DFT results

| Crystal | Symmetry | System | Method | Remark | Mean electron effective mass [m_e] | experimental value |
|---|---|---|---|---|---|---|
| AlN (aluminium nitride) | - | - | r²SCAN+D3(BJ) | - | 0.31 | - |
| Sn₃SiO₈ | Immm | +0.75% biaxial strain in the (001) plane | PBEsol | - | 0.21 | - |
| SnSSe | Cm | -1% biaxial strain in the (001) plane | PBE+D3(BJ) | doubtful: the k-points may have missed a band edge, or a crossing of bands | 0.31 | - |
| ferroelectric lithium metatantalate | - | -1.5% uniaxial strain along [11-20] | r2SCAN | - | 0.99 | - |
| GeSi₃ | Cm | - | PBE | doubtful | 0.28 | - |
| Li₂CoCl₄ | Cmmm | -1.5% biaxial strain in the (001) plane | PBE | doubtful | 7.94 | - |
| kyanite (Al2SiO5) | P-1 | +3% uniaxial strain along [001], other dimensions held | PBEsol | - | 0.39 | - |
| spinel trisilicon tetranitride | - | - | PBEsol | - | 0.38 | Si3N4 (amorphous): electron mass 0.5 m_e (film, approximate value) |
| ZrSiC₂ | R3m | - | WC | - | 0.49 | - |
| Na₄AlVO₆ | F222 | - | LDA | - | 3.18 | - |
| TiSiO₄ (titanium orthosilicate) | F4̄3m | - | r2SCAN | - | 4.06 | - |
| Sc₂O₂S (scandium oxysulphide) | I4/mmm | on the lattice of Sc2O2Se | rSCAN | - | 5.00 | - |
| In₃Ga₅Se₈ | - | two-dimensional crystal, +2% biaxial strain in its plane | LDA | - | 0.14 | - |
| TaNbO₅ | P2₁/m | -4.5% biaxial strain in the (001) plane, other dimensions held | PBEsol | - | 0.39 | - |
| CdNiO₂ | R3̄m | - | LDA (VWN)+U | - | 0.18 | - |
| Mn₂TiMoO₇ | Cm | - | mBJ | doubtful | 1.88 | - |
| La₄Y₂O₉ | C2/m | -1.5% biaxial strain in the (001) plane | r2SCAN | - | 1.23 | - |
| MgSn₅O₆ | P4mm | - | vdW-DF-cx | - | 0.37 | - |
| rhombohedral moly disulfide | - | -0.5% biaxial strain in the (0001) plane | PBEsol | - | 0.58 | MoS2 (P63/mmc): electron mass 0.85 m_e (approximate, electron-doped surface layer, density of order 1e13 cm-2, ARPES) |
| GaAlP₂ | R3m | on the lattice of GaAlAs2 | GLLB-SC | - | 0.13 | - |
| Li₈PbO₆ (octalithium plumbate) | R3̄ | - | PBE | - | 0.64 | - |
| InGaS₂ | P6̄m2 | - | PBE+D3(BJ) | - | 0.17 | - |
| LaLuO₃ (lanthanum lutetium oxide) | P3m1 | - | revTPSS | doubtful | 1.61 | - |
| LaYSc₂O₆ | Cm | +2.25% uniaxial strain along [100], other dimensions held | LDA | - | 1.42 | - |